Simulation summary

InO24P6Sb3 (Pc, no. 7) | r2SCAN | nearest-neighbour P–O distance 1.49 Å | nearest-neighbour Sb–O distance 1.93 Å | nearest-neighbour In–O distance 2.08 Å
C4H2Cl2N2 (P2_1/c, no. 14) | r²SCAN+rVV10 | nearest-neighbour C–H distance 1.08 Å | nearest-neighbour C–N distance 1.32 Å | nearest-neighbour C–Cl distance 1.73 Å
AlAsSr (Pnma, no. 62) | r²SCAN+rVV10 | nearest-neighbour Al–As distance 2.52 Å | nearest-neighbour Sr–As distance 3.07 Å
CaLa2Y2 (P4/mbm) | r2SCAN | nearest-neighbour La–Y distance 3.40 Å | shortest Ca–Ca distance 3.72 Å
Nb2O9ScSr3 (P-3m1, no. 164) | r2SCAN | nearest-neighbour Nb–O distance 1.97 Å | nearest-neighbour Sc–O distance 2.07 Å | nearest-neighbour Sr–O distance 2.84 Å
Pr5Tl3 (I4/mcm, no. 140) | r2SCAN | shortest Pr–Pr distance 3.18 Å | shortest Tl–Tl distance 3.18 Å | nearest-neighbour Pr–Tl distance 3.28 Å
Mg4As3 (I-43d) | r2SCAN | nearest-neighbour Mg–As distance 2.76 Å
CuMg3Zn2 (Cmmm, no. 65) | r2SCAN | nearest-neighbour Mg–Cu distance 2.70 Å | nearest-neighbour Mg–Zn distance 2.79 Å